According to GGA-PBEsol, perovskite SmVO₃ has a net magnetic moment μ of 1.24 μB per atom.
At the GGA-PBEsol level, Fe₂Ir₅Ni₂(100) surface (space group No. 12) (d_slab = 10.5 Å) (remark: not the ground state) shows a net magnetic moment μ of 0.68 μB per atom.
According to r²SCAN, a (101̄0)-oriented film of Mn₂AlO₆ (roughly 8 angstroms thick, using the ordered phase's crystallographic axes) has a net magnetic moment μ of 0.56 μB per atom.
According to GGA-PBEsol, Mn₂CoCuZn₄ (space group No. 47) has a net magnetic moment μ of 0.83 μB per atom.
At the LDA level, IrCo(112̄0) surface (space group No. 187) (d_slab = 4.0 Å) shows a net magnetic moment μ of 0.95 μB per atom.
According to GGA-PBEsol, MoRh₂Co (space group No. 25) has a net magnetic moment μ of 0.09 μB per atom.
Measurements on Mn3Ge (D0_22, I4/mmm) find a saturation moment per atom of 0.23 μB (298 K, composition Mn3.4Ge). At the HISS level, Mn₃Ge (space group No. 194) shows a net magnetic moment μ of 2.64 μB per atom.
According to LDA, Ni₇Zn₃ (space group No. 12) has a net magnetic moment μ of 0.16 μB per atom.
According to LDA, NpCu₂Ge₂ (space group No. 139) has a net magnetic moment μ of 0.77 μB per atom.
According to r²SCAN, FeTi₂Si₂(100) surface (space group No. 127) (d_slab = 6.0 Å) (remark: doubtful) has a net magnetic moment μ of 0.29 μB per atom.
At the r²SCAN level, MnFe₃Co(010) surface (space group No. 44) (d_slab = 3.5 Å) (remark: doubtful: the result may owe much to the strain of another method's geometry) shows a net magnetic moment μ of 2.90 μB per atom.
According to LDA, the (100) surface of NaCuF3 (space group Pnma) (5.6 Å film) has a net magnetic moment μ of 0.00 μB per atom.
According to r2SCAN+rVV10, FeZn(110) surface (space group No. 123) (d_slab = 7.1 Å) has a net magnetic moment μ of 1.31 μB per atom.
According to GGA-PBEsol, NiRh3Ag2Cu6 (space group I4mm) has a net magnetic moment μ of 0.11 μB per atom.
According to HSE, Fe₃Al(100) surface (space group No. 139) (d_slab = 10.0 Å) (remark: doubtful: the run may have ended in a false, metastable or unconverged electronic or spin state) has a net magnetic moment μ of 2.05 μB per atom.
At the GGA-PBEsol level, L21 Ni₂MnIn(110) surface (d_slab = 6.3 Å) shows a net magnetic moment μ of 1.08 μB per atom.
Experiment gives FeF2 (amorphous) a saturation moment per atom of 1.3 μB (film, approximate; saturated at high field, below 21 K, magnetization). At the r²SCAN level, FeF₂ (space group No. 60) (remark: not the ground state) shows a net magnetic moment μ of 1.33 μB per atom.
According to r2SCAN+rVV10, the (010) surface of CrRh5 (space group Cmmm) (5.6 Å film) (remark: doubtful) has a net magnetic moment μ of 0.19 μB per atom.
According to r2SCAN+rVV10, Ti₂V₂Mn(110) surface (space group No. 139) (d_slab = 6.4 Å) (remark: doubtful) has a net magnetic moment μ of 0.43 μB per atom.
According to GGA-PBEsol, AgCo₄MnSe₈ (space group No. 216) has a net magnetic moment μ of 0.29 μB per atom.
At the HSE level, Sr₂CuP₂O₈ (space group No. 12) (remark: not the ground state) shows a net magnetic moment μ of 0.08 μB per atom.
According to GGA-PBEsol, HoB12 (space group Fm-3m) has a net magnetic moment μ of 0.28 μB per atom.
At the HISS level, the (110) surface of Fe2CoAl (space group F-43m) (4.0 Å film) (remark: doubtful: the cells may be in different spin or electronic states, so their differences needn't come from the stated change) shows a net magnetic moment μ of 1.87 μB per atom.
At the r²SCAN level, a (001)-oriented film of Ta₂Rh₂In (slab thickness of about 8 Å, indexed in the ordered cell, Ta atoms nearest the surface replaced with V) shows a net magnetic moment μ of 0.99 μB per atom.